First-principles data

Compound & Space group & Case & Functional & Remark & Electron band mass [m_0] \\
\hline
Sc2S3 & Fddd & +1.6% uniaxial strain along [001] & r²SCAN & doubtful & 0.49 \\
monoclinic Zr2S3Se & Pm & - & revTPSS & - & 0.57 \\
TiZr2SSe5 & P3m1 & - & r²SCAN+rVV10 & doubtful: the gap is so narrow that the bands may be inverted & 0.70 \\
tetragonal CuAlTe2 & I-42d & biaxially strained by +3% in the (001) plane & GLLB-SC & - & 0.13 \\
cubic Sr2LuFeO6 & Fm-3m & - & r²SCAN & - & 0.87 \\
monoclinic La4PdO7 & C2/m & ε_[100] = -4.5%, uniaxial & PBEsol & doubtful: the gap is so narrow that the bands may be inverted & 0.47 \\
tetragonal Zr4O4TeS3 & I4mm & - & LMBJ & doubtful & 0.50 \\
tetragonal Li5PS & P4/mmm & - & HSE06 & - & 0.47 \\
cubic Ba2AlNbO6 & Fm-3m & +2% (111) biaxial strain, out-of-plane dimension fixed & LAK & doubtful: the result may have an error that comes from the set-up or the analysis & 1.21 \\
GeH3Cl & Cmc21 & at 4 GPa & r²SCAN+D3(BJ) & doubtful & 0.49 \\
orthorhombic MgZnNa4Si2Se8 & Amm2 & - & PBEsol & - & 0.21 \\
rhombohedral C6H18Cr2N12 & R-3 & at a pressure of 4 GPa & rVV10 & - & 3.38 \\
rhombohedral GaS & R-3m & ε_[11-20] = -1.2%, uniaxial & r²SCAN+D3(BJ) & - & 0.51 \\
PCl2 & P-1 & - & r²SCAN+D3(BJ) & - & 1.23 \\
tetragonal AlGaSSe2 & P4_3 & - & SG4 & - & 0.26 \\
tetragonal CuZnHgBSe4 & I-4 & - & r²SCAN & - & 0.09 \\